[PBEsol] δ′-Ti2N (I41/amd), (110) surface, 4.4 Å film: work function φ = 3.32 eV